Simulation summary

Q: What does r2SCAN+rVV10 on rescaled r2SCAN geometries give for F trapped at a vacancy in Re (P6_3/mmc, #194) (remark: not checked against measurements)?
A: The log10 of the vacancy concentration per host atom required to trap 50% of the F at 100 °C is -49.4, the log10 of the vacancy concentration per host atom required to trap 50% of the F at 400 °C is -27.6 and the log10 of the vacancy concentration per host atom required to trap 50% of the F at 800 °C is -17.5.

Q: What does PBEsol on rescaled r2SCAN geometries give for F trapped at a vacancy of N in Ta4N3 (I4/mmm, #139) (energetically preferred site on the N sublattice) (remark: not checked against measurements; includes the vacancy's move to another kind of site)?
A: The log10 of the vacancy concentration per host atom required to trap 50% of the F at 100 °C is -11.2, the log10 of the vacancy concentration per host atom required to trap 50% of the F at 400 °C is -6.3 and the log10 of the vacancy concentration per host atom required to trap 50% of the F at 800 °C is -3.9.

Task: estimate the r2SCAN+rVV10 on rescaled r2SCAN geometries result for F trapped at a vacancy of Ta in Ta4N5 (I4/m, #87) (remark: not checked against measurements).
Answer: log10 of the vacancy concentration per host atom required to trap 50% of the F at 100 °C -13.4, log10 of the vacancy concentration per host atom required to trap 50% of the F at 400 °C -7.6 and log10 of the vacancy concentration per host atom required to trap 50% of the F at 800 °C -4.9

Q: What does r2SCAN+rVV10 on rescaled r2SCAN geometries give for F trapped at a vacancy of Ta in TaTiN2 (I4_1/amd, #141) (remark: not checked against measurements; the real crystal is probably full of vacancies, unlike this ideal one; the lone vacancy reconstructs, with one Ti atom moved from its own site to a site of Ta)?
A: The log10 of the vacancy concentration per host atom required to trap 50% of the F at 100 °C is -22.6, the log10 of the vacancy concentration per host atom required to trap 50% of the F at 400 °C is -12.5 and the log10 of the vacancy concentration per host atom required to trap 50% of the F at 800 °C is -7.8.

Task: estimate the RPBE on rescaled r2SCAN geometries result for F trapped at a vacancy of Al in Al2Pt (Fm-3m, #225) (remark: not checked against measurements; the lowest interstitial has a host atom off its site, which may take a high barrier to reach; in the undisturbed crystal it would dissolve less, bind to vacancies more strongly and perhaps move faster).
Answer: log10 of the vacancy concentration per host atom required to trap 50% of the F at 100 °C -5.1, log10 of the vacancy concentration per host atom required to trap 50% of the F at 400 °C -2.9 and log10 of the vacancy concentration per host atom required to trap 50% of the F at 800 °C -1.9